First-principles data

DFT-r2SCAN predicts that a P dopant on a S site in monoclinic Cu₂MgS₂Se₂Si (C2) (1-in-8 replacement) has a lattice parameter along the a axis of 11.92 angstrom, a lattice parameter b of 5.521 angstrom, a unit-cell edge length c of 5.532 angstrom, an average distance from the impurity site to the 4 nearest atoms of 2.278 angstrom and a ΔV_atom/V_atom of 0.418 %.

DFT-HSE06 gives rhombohedral BiKSSe (R3m) a formation enthalpy of -0.8 eV atom⁻¹.

r2SCAN+rVV10 predicts that the (100) orthorhombic BeTe₃Zn₂ surface (Imm2) (thickness t = 4.2 Å) has an ionisation energy of 5.7 eV.

r2SCAN+SOC gives Zn substituting for Pt (next to 6 Pd and 6 Pt) in YPt2Pd3 (C2/m) (1 in 12) a DOS within ~0.4 eV of EF of 0.704 states/eV per atom.

DFT-PBEsol gives CdSnBeSe3 (P21/m) a calculated bandgap of 0.0 eV.

DFT-HSE06 gives the (100) orthorhombic Cd₅S₃Se₂ surface (Immm) (thickness t = 3.9 Å) a calculated smallest valence-to-conduction band gap at the same k-point of 2.599 eV.

DFT-r2SCAN predicts that monoclinic OTi₅ (C2/c) has a lattice parameter along the a axis of 9.904 angstrom, a lattice parameter b of 5.099 angstrom, a unit-cell edge length c of 7.580 angstrom, a crystal density of 4.753 g/cc, an avg. NN distance rNN of 2.073 angstrom and a ∠(a, c) of the conventional cell of 111.2 degrees.

DFT (LDA) gives tetragonal HfSbY (P4/nmm) (remark: without LO-TO splitting) a highest optical phonon frequency at Γ of 189 cm-1.

DFT-r2SCAN predicts that the (010) monoclinic InPRb surface (C2/m) (thickness t = 4.2 Å) has a calculated bandgap of 0.7 eV.

DFT-HSE06 predicts that monoclinic O₃PbZr (P2₁/c) has a calculated smallest valence-to-conduction band gap at the same k-point of 4.117 eV.

DFT-PBEsol gives tetragonal AlCo₂Si (P4/mmm) a formation enthalpy of -0.6 eV atom⁻¹.

TM predicts that the (010) monoclinic Cu₂Se₃Te surface (Cc) (thickness t = 17.1 Å) (remark: doubtful: it includes the strain energy of another functional's geometry) has a surface energy per unit area of 0.3 J/m^2.

DFT-PBEsol gives a (0001) film of Al₄Ir₂Mn (~13 Å thick, indexed on the ordered crystal's axes, outermost Al replaced by Sn) a DOS within ~0.2 eV of EF of 0.592 states/eV per atom, a spin polarization near the Fermi level of -13.52 % and a largest single-site spin moment (m_max) of 2.984 μ_B.

r2SCAN+D3(BJ) predicts that rhombohedral HNbPo₂ (R3m) has a CBM effective mass of 0.44 mₑ.

rMS-RPBEl predicts that the (110) tetragonal CoFe₂MnPt₂ surface (P4mm) (thickness t = 3.7 Å) (remark: doubtful: it includes the strain energy of another functional's geometry) has a surface energy per unit area of 2.0 J/m^2.

HISS predicts that the (110) surface of CuZnBi (F-43m) (6.6 Å film) has a DOS within ~0.2 eV of EF of 0.187 states/eV per atom.

DFT-PBEsol predicts that a neutral Ti antisite on the Ni site in tetragonal GeNiTi (P4/nmm) (simulation box of 24 atoms) has a DOS within ~0.4 eV of EF of 0.646 states/eV per atom.

PET-OMat-S (machine-learned potential) predicts that triclinic Cd₄S₃Se₂Zn (P1) has a bulk modulus K of 52 GPa.

DFT-HSE06 predicts that the (010) surface of CaNi2In2 (C2/m) (9.9 Å film) has a calculated bandgap of 0.0 eV.

DFT-HSE06 predicts that Au substituting for Zn in Fe3ZnC (Pm-3m) (1 in 8) (remark: doubtful: the cells may differ in a second way, such as a distortion that only some of them made, so their differences needn't come from the stated change) has a ΔE_sub of -1.7 eV.

SOGGA predicts that tetragonal GaIn₂Mg₅ (I4/mmm) has a DOS within ~0.2 eV of EF of 0.410 states/eV per atom.

PET-OMat-S (machine-learned potential) predicts that La2Ni2Ga (P4/mbm) (remark: without LO-TO splitting) has a highest optical phonon frequency at Γ of 160 cm-1.

DFT-PBEsol gives tetragonal Bi₂Nb₄Si (I4/mcm) a formation enthalpy of -0.3 eV atom⁻¹.

DFT-PBEsol predicts that the (100) monoclinic Fe₁₀Si surface (C2/m) (thickness t = 14.9 Å) has a magnetic moment of 2.0 μ_B/atom.

DFT-PBEsol gives the (110) orthorhombic BaSn₂Te₃ surface (Pmc2₁) (thickness t = 12.3 Å) an ionisation energy of 4.7 eV.

DFT-PBEsol gives Cd4SSe2Te (Amm2) a formation enthalpy of -0.5 eV atom⁻¹.

DFT-r2SCAN predicts that a neutral Bi antisite on the In site in orthorhombic BiIn (Cmce) (simulation box of 32 atoms) has a DOS within ~0.4 eV of EF of 0.526 states/eV per atom.

DFT-r2SCAN gives tetragonal AlBaGaIn₆ (P4mm) a DOS within ~0.4 eV of EF of 0.460 states/eV per atom and a maximum zone-centre vibrational frequency of the computational cell of 252.0 cm-1.

DFT-HSE06 predicts that the (112̄0) hexagonal GaGeMg₄Pt₂ surface (P6̄m2) (thickness t = 4.4 Å) (remark: doubtful: it includes the strain energy of another functional's geometry) has a surface energy per unit area of 1.1 J/m^2.

DFT-PBEsol predicts that the (100) tetragonal CuInMg₂S₄ surface (I4̄2m) (thickness t = 11.2 Å) has an E_vac − E_CBM of 3.9 eV.

r2SCANh gives an As dopant on a S site (site 2 of 6) in monoclinic Cd₄Mg₃S₆Se (Cm) (1-in-12 replacement) (remark: doubtful) a calculated largest energy gap near the Fermi level of 1.342 eV.

PET-OMat-S (machine-learned potential) predicts that orthorhombic Co₂Fe₆Pt (Immm) has a Voigt–Reuss–Hill shear modulus of 76.20 GPa, a modulus of elasticity (Hill average) of 200.0 GPa, a maximum zone-centre vibrational frequency of the computational cell of 317.0 cm-1, a ν_VRH of 0.312, a longitudinal acoustic velocity (polycrystalline average) of 5.342 km/s and a transverse elastic wave velocity in the polycrystal of 2.791 km/s.